Calculated properties

Compound  Space group  System  Theory  Remark  Result  measured
monoclinic Ba2BiTaO6  -  -  DFT-PBEsol  -  volume 15.6 Å³/atom  -
CuGeSSe  Pmn21  -  DFT (LDA)  -  theoretical band gap 0.00 eV  -
trigonal In2NP  #156  -  PET-OMat-S (machine-learned potential)  -  volume 21.0 Å³/atom  -
tetragonal ordered InP0.5As0.5  #115  +2% uniaxial strain along [001], other dimensions held  DFT-PBEsol  without LO-TO splitting  highest zone-center phonon 287 cm-1  -
gamma-Ge3N4  #227  -  r2SCAN+D3(BJ)  doubtful: it includes the strain energy of another functional's geometry  formation energy -0.13 eV/atom  Ge3N4 (phase not stated): formation enthalpy -15.7 kcal/mol (298 K)
ErNbO4  Cmmm  -  MACE-MPA-0 (machine-learned potential)  -  volume 13.5 Å³/atom  -
trigonal Mg3As2  -  +2% biaxial strain in the (10-10) plane, other dimensions held  GW (G0W0@PBE)  -  theoretical smallest direct gap 1.455 eV  unstrained Mg3As2 (cubic, Ia-3): band gap 2.6 eV
orthorhombic HfZrTi2O8  #21  +1.5% biaxial strain in the (001) plane  DFT-PBEsol  -  theoretical smallest direct gap 2.275 eV  -